crystal  space group  method  formation energy [eV/atom]
V4CaO11  C2/m  r2SCAN  -2.64
BeZn5Se4Br4  P222  HSE06  -0.97
AsTeSe4  C2/m  r2SCAN+D4  0.01
CoThSi  P6_3/mmc  r2SCAN  -0.61
AlGa4CuW2  P-4m2  revTPSS  -0.10
CoK2O3  Cmcm  r2SCAN+U  -1.40
La4CaN4  I4/m  r2SCAN  -1.33
Ga4OSe5  P3m1  r2SCAN  -0.84